Computed values

Within HSE06+SOC, holes in BiGeTe3 (space group C2/m) is found to have a Seebeck coefficient (1e+18 cm⁻³ doping, 600 K) of -31 uV/K, a Seebeck coefficient (1e+19 cm⁻³ doping, 600 K) of -22 uV/K, a Seebeck coefficient (1e+20 cm⁻³ doping, 600 K) of 56 uV/K and a Seebeck coefficient (1e+21 cm⁻³ doping, 600 K) of 64 uV/K.